Computed values

With the Bethe-Salpeter equation for an X-ray absorption spectrum (on r2SCAN's bands), we obtain for rhombohedral phosphorus trifluoride [#160] a BSE-calculated cross-section σ at the first peak of the phosphorus K-edge NEXAFS spectrum of 1.29 Mb.